Simulation summary

Au2 Bi2 Pd1 in #12 was studied in r²SCAN, where its unscreened free-carrier plasma energy ħω_p equals 4.78 eV, its smallest principal value of unscreened ħω_p equals 4.26 eV, its lowest plasmon energy ħω_pl equals 10.49 eV, its plasmonic FOM (−Re ε/Im ε) at 633 nm equals 0.54, its solar absorptance of an opaque sample equals 30 % and its VLT (10 nm film) equals 19 %.
Pr2Ni3Ge5 in Ibam was studied in r²SCAN, where its unscreened free-carrier plasma energy ħω_p equals 3.32 eV, its smallest principal value of unscreened ħω_p equals 2.53 eV, its lowest plasmon energy ħω_pl equals 16.13 eV, its solar absorptance of an opaque sample equals 43 %, its VLT (10 nm film) equals 24 % and its spectral extent of optical hyperbolicity equals 0.00 eV.
Within r²SCAN, Pb3 Sr2 in #127 is found to have an unscreened free-carrier plasma energy ħω_p of 3.90 eV, a smallest principal value of unscreened ħω_p of 3.60 eV, a lowest plasmon energy ħω_pl of 10.55 eV, a plasmonic FOM (−Re ε/Im ε) at 633 nm of 0.21, a solar absorptance of an opaque sample of 45 % and a VLT (10 nm film) of 32 %.
Au3 Cd5 in #140 was studied in r²SCAN, where its unscreened free-carrier plasma energy ħω_p equals 5.27 eV, its lowest plasmon energy ħω_pl equals 8.99 eV, its plasmonic FOM (−Re ε/Im ε) at 633 nm equals 1.3, its solar absorptance of an opaque sample equals 20 %, its VLT (10 nm film) equals 17 % and its spectral extent of optical hyperbolicity equals 0.00 eV.